Calculated properties

HgTl2Br4 (C2/m), (001) face, 22.2 Å thick film by r2SCAN → surface energy 0.07 J m⁻²
Cu3Al4 (R3m), (11-20) surface, 6.8 Å film by EAM (force field) → surface energy 1.25 J m⁻²
Ga6ZnMg5 (Immm), (001) face, 6.3 Å thick film by N12 (remark: doubtful: it includes the strain energy of another functional's geometry) → surface energy 0.88 J m⁻²
Pb2CdSe2Te (Immm), (010) surface, 12.1 Å film by MACE-MPA-0 (machine-learned potential) → surface energy 0.11 J m⁻²